DFT results

ScMgGa4 (space group Immm) was studied in DFT-r2SCAN, where its real dielectric function ε_1(633 nm) equals -4.1 and its imaginary dielectric function ε_2(633 nm) equals 35.
Within DFT-r2SCAN, YCuAl2 (space group Cmcm) is found to have a real dielectric function ε_1(633 nm) of -0.38 and an imaginary dielectric function ε_2(633 nm) of 11.